Calculated properties

| Compound | Case | Theory | Remark | Maximum restoring force on the Ga atom [eV/Å] | Height of the Ga atom above its initial position when the force peaks [Å] | Polar angle of the outgoing velocity as the Ga comes free [degrees] | Lateral kinetic energy of the Ga atom as it clears the surface [eV] | E_kin of the slab at the instant the ejected Ga clears the surface [eV] | Largest substrate-atom displacement u_max at the instant the emitted Ga gets clear [Å] |
|---|---|---|---|---|---|---|---|---|---|
| bare amorphous InGaZnO4 | recoil ejection of Ga from the surface, kick along the outward normal to the Ga atom, which has 4 Ga-O bonds to the surface and lies 1.28 Å below the highest atom, 1.16 nm² cell at 0 K, one trajectory after a recoil of 14.85 eV | r²SCAN molecular dynamics | a learned potential made the glass | 4.81 | 1.15 | 14 | 0.11 | 1.44 | 1.10 |